Crystal & Symmetry & Case & Theory & E_form [eV/atom] \\
\hline
CaHgMo2O8 & P2/c, no. 13 & - & r2SCAN+rVV10 & -2.20 \\
Zn5AlV5O18(CO3) & P1 & no spin & r2SCANh & -2.20 \\
BaSc2TeSe2S & Cmcm, no. 63 & - & DFT-r2SCAN & -2.04 \\
Nb2WRe5N12 & Amm2, no. 38 & - & DFT-PBEsol & -0.40 \\
TeSO6 & C2/m & - & r2SCAN+D4 & -1.05 \\
Sc6Hf8N15 & I4/m, no. 87 & - & DFT-r2SCAN & -2.04 \\
CaMgMnO4 & Pmc2_1, no. 26 & - & r2SCAN+U & -2.67 \\
Cr3Si5B & Pmmm, no. 47 & - & DFT-r2SCAN & -0.26 \\